Simulation summary

- tetragonal rutile SnO$_{2}$, uniaxial strain ε = -1% along [001]: GGA-PBEsol lattice constant a 4.791 Å, lattice constant c 3.184 Å, density 6.848 g/cm³, mean distance to the nearest neighbour 2.065 Å, shortest distance from O to its first shell of neighbours 2.065 Å, longest distance from O to its first shell of neighbours 2.072 Å; vs lab value: unstrained SnO2 (P42/mnm): density 6.99 g/cm³; unstrained SnO2 (tetragonal, P42/mnm): a = 4.737, c = 3.186 Å